1. HfNbO4 (No. 113), neutral Vac_Nb defect, simulation box of 24 atoms: r²SCAN average outward displacement of the defect's nearest neighbors 0.179 Å, largest atomic shift in the host crystal 0.305 Å